RhBi3 in Pnma by r2SCAN+rVV10 → L* value 80, a* (CIELAB colour) -1, CIELAB b* (+ yellow, − blue) 1, CIELAB chroma C* 1